[DFT-PBEsol] AlGaO3 (R3c, #161), +0.5% uniaxial strain along [0001] (remark: doubtful): axial stress under uniaxial loading (tensile positive) = 1.827 GPa
[DFT-PBEsol] AuCuSn2 (P-3m1, #164), +2.4% uniaxial strain along [0001] (remark: doubtful): axial stress under uniaxial loading (tensile positive) = 2.863 GPa
[DFT-PBEsol] rutile SnO2 (P42/mnm), -3% uniaxial strain along [001]: axial stress under uniaxial loading (tensile positive) = -9.705 GPa
[DFT (r2SCAN)] Si2CGe (P-4m2, #115), +2% uniaxial strain along [110], other dimensions held: axial stress under uniaxial loading (tensile positive) = 4.645 GPa
[DFT-PBE] SrCa3Hg2Sn2 (P-4m2), +3% uniaxial strain along [001]: axial stress under uniaxial loading (tensile positive) = 1.792 GPa
[r2SCAN+D4] ordered In0.5Ga0.5Sb0.75P0.25 (R3m, #160), +4.5% uniaxial strain along [11-20]: axial stress under uniaxial loading (tensile positive) = 2.885 GPa
[DFT-PBEsol] Ni3Cu2Al5 (P4/mmm, #123), -3% uniaxial strain along [110]: axial stress under uniaxial loading (tensile positive) = -5.620 GPa
[DFT-PBEsol] MnFePtNi9 (Amm2, #38), +1.5% uniaxial strain along [100] (remark: doubtful): axial stress under uniaxial loading (tensile positive) = 2.432 GPa
[PBE+D3(BJ)] HfF2I2 (Cmmm), +1.6% uniaxial strain along [100], other dimensions held: axial stress under uniaxial loading (tensile positive) = 2.029 GPa
[DFT-PBE] NaCl-type SnSb, -2% uniaxial strain along [111] (remark: doubtful): axial stress under uniaxial loading (tensile positive) = -0.759 GPa
[DFT-PBEsol] ordered Mg0.25Zn0.75O (P-4m2, #115), +4.5% uniaxial strain along [110], other dimensions held: axial stress under uniaxial loading (tensile positive) = 7.255 GPa
[PBE+D3] MgAg2In (Fm-3m, #225), -3% uniaxial strain along [111]: axial stress under uniaxial loading (tensile positive) = -3.924 GPa
[rev-vdW-DF2] WMo3SeTe7 (P3m1), -3% uniaxial strain along [11-20]: axial stress under uniaxial loading (tensile positive) = -4.296 GPa
[EAM (force field)] Co2PtPd (Cmmm, #65), +2% uniaxial strain along [001]: axial stress under uniaxial loading (tensile positive) = 3.132 GPa
[DFT-PBEsol] TaNi3Cu3Ga (Pmmm), -1.6% uniaxial strain along [100] (remark: doubtful): axial stress under uniaxial loading (tensile positive) = -1.062 GPa
[DFT (r2SCAN)] SiO2 (P6422), +4.5% uniaxial strain along [1-100], other dimensions held: axial stress under uniaxial loading (tensile positive) = 9.548 GPa
[DFT-PBE] Pt3Cu (Pmmm, #47), +2.4% uniaxial strain along [001], other dimensions held (remark: doubtful): axial stress under uniaxial loading (tensile positive) = 6.865 GPa
[PBE+D3(BJ)] Bi4Sb2Te9 (C2/m, #12), -4.5% uniaxial strain along [010], other dimensions held: axial stress under uniaxial loading (tensile positive) = -3.956 GPa
[DFT-PBE] NiCuAl2 (P4/mmm), +3% uniaxial strain along [001], other dimensions held (remark: doubtful): axial stress under uniaxial loading (tensile positive) = 4.443 GPa
[DFT-PBEsol] Cu (Fm-3m), +2.4% uniaxial strain along [111] (remark: doubtful): axial stress under uniaxial loading (tensile positive) = 5.469 GPa
[DFT-PBEsol] Si2GeO6 (C222, #21), +2% uniaxial strain along [100], other dimensions held: axial stress under uniaxial loading (tensile positive) = 3.760 GPa
[DFT (LDA)] AlCu (P-6m2), +2% uniaxial strain along [1-100], other dimensions held (remark: doubtful): axial stress under uniaxial loading (tensile positive) = 3.735 GPa
[DFT-PBE] LaY2LuO6 (P3m1, #156), +4.5% uniaxial strain along [0001], other dimensions held: axial stress under uniaxial loading (tensile positive) = 6.569 GPa
[DFT-PBE] MgGePBi (R3m), +1.6% uniaxial strain along [1-100] (remark: doubtful: the k-mesh, or the interpolation on it, may be too coarse): axial stress under uniaxial loading (tensile positive) = 1.207 GPa
[DFT-PBE] ordered W0.5Mo0.5O3 (Pmm2, #25), +3% uniaxial strain along [100]: axial stress under uniaxial loading (tensile positive) = 11.86 GPa
[DFT (LDA)] zinc-blende ZnS, +2% uniaxial strain along [111] (remark: doubtful): axial stress under uniaxial loading (tensile positive) = 2.494 GPa
[DFT (r2SCAN)] CaFeSi2O6 (C2/c), -2.25% uniaxial strain along [001], other dimensions held: axial stress under uniaxial loading (tensile positive) = -6.241 GPa
[DFT-PBEsol] ordered GeTe0.25Se0.75 (R3m, #160), +2.4% uniaxial strain along [0001]: axial stress under uniaxial loading (tensile positive) = 0.988 GPa
[DFT (LDA)] Pt2CuAl (P4/mmm, #123), -1.5% uniaxial strain along [110] (remark: doubtful): axial stress under uniaxial loading (tensile positive) = -4.773 GPa
[DFT-PBEsol] BaSrZrSnO6 (F-43m, #216), +3% uniaxial strain along [001], other dimensions held: axial stress under uniaxial loading (tensile positive) = 7.889 GPa
[DFT-PBEsol] Mn3PtO (P-4m2, #115), +1.6% uniaxial strain along [110]: axial stress under uniaxial loading (tensile positive) = 2.870 GPa
[DFT-PBE] stannite Cu2MnSnS4, +1.5% uniaxial strain along [100] (remark: doubtful): axial stress under uniaxial loading (tensile positive) = 0.798 GPa